| compound | space group | system | theory | result |
|---|---|---|---|---|
| Al5Ni3Pt2 | #123 | - | MACE-MPA-0 (machine-learned potential) | volume 13 Å³ per atom |
| ordered Hf0.75Ti0.25O2 | #166 | at 8 gigapascals | r2SCAN meta-GGA | hole mass (harmonic mean over directions) 0.737 m_e |
| Ti2TaW6 | C2/m | - | r2SCAN meta-GGA | density of states within about 0.2 eV of the Fermi level 0.814 states/eV per atom |
| NiPt6CoMn | #42 | - | PBEsol+DMFT | largest lasting moment of a d shell in the paramagnet 3.645 μB; largest instantaneous moment of a d shell 3.804 μB |